C [Fd-3m], uniaxial strain ∥ [111]: +2.4% / MS0 / energy relative to the unstrained cell 11.89 meV/atom / uniaxial stress, positive in tension 28.29 GPa
ordered W0.25Mo0.75Se2 [P-6m2], +1.5% strain along [11-20], no Poisson relaxation / GFN1-xTB (tight binding) (remark: doubtful: it relaxed to a cell whose proportions differ from the given one's by over 8%) / energy relative to the unstrained cell 1.850 meV/atom / uniaxial stress, positive in tension 1.985 GPa
SnTaNbO6 [Cm], -0.5% biaxial strain in the (001) plane / Hartree-Fock (remark: doubtful: the cell isn't fully relaxed) / energy relative to the unstrained cell 0.571 meV/atom / mean in-plane stress, positive in tension -0.831 GPa
Mg3BN3 [P4/mmm], +2% uniaxial strain along [001] / PET-OMAD-S (machine-learned potential) / energy relative to the unstrained cell 3.138 meV/atom / uniaxial stress, positive in tension 4.717 GPa
NbN [I41md], +2.4% biaxial strain in the (001) plane / DFT-PBEsol / energy relative to the unstrained cell 29.12 meV/atom / mean in-plane stress, positive in tension 17.69 GPa
TaNbW2Mo8 [P-1], biaxial ε∥ = +2.4%, (100) plane / BEEF-vdW (remark: doubtful) / energy relative to the unstrained cell 22.19 meV/atom
In5GaAs3PSb2 [P1], biaxial ε∥ = -1.2%, (010) plane / DFT (r2SCAN) / energy relative to the unstrained cell 2.126 meV/atom / mean in-plane stress, positive in tension -0.998 GPa
Mg2AgGaTe4 [I-42m], +4.5% strain along [001], no Poisson relaxation / PET-OMAD-S (machine-learned potential) / energy relative to the unstrained cell 10.18 meV/atom / uniaxial stress, positive in tension 2.245 GPa